First-principles data

Within DD-r2SCAN, Nb_Hf–V_O in baddeleyite-type HfO2 (O site type: 4 × Hf at mean 2.20 Å, spin polarization 0 μB at q = +1 and 1 μB at q = 0) (remark: such values missed their lab check) is found to have a lattice relaxation energy in charge state +1, starting from the relaxed structure of charge state 0 of 0.87 eV, an electron–phonon coupling strength (Huang–Rhys factor) in charge state +1, from the geometry of charge state 0 of 18, an effective phonon frequency ħΩ for charge state +1 in the +1/0 configuration coordinate diagram of 39 meV, a lattice relaxation energy in charge state 0, starting from the relaxed structure of charge state +1 of 0.86 eV, an electron–phonon coupling strength (Huang–Rhys factor) in charge state 0, from the geometry of charge state +1 of 19 and an effective phonon frequency ħΩ for charge state 0 in the +1/0 configuration coordinate diagram of 37 meV.